First-principles data

compound & space group & case & method & result \\
\hline
MgZn$_2$Se$_2$Te & No. 44 & (100) slab, 4.1 Å thick film & GGA-PBEsol & surface energy 0.3 J/m² \\
Zr$_5$FeZn$_4$ & No. 123 & (110) slab, 9.2 Å thick film & GGA-PBEsol & density of states within about 0.2 eV of the Fermi level 0.868 states/eV per atom; largest spin moment on one atom 0.000 μB \\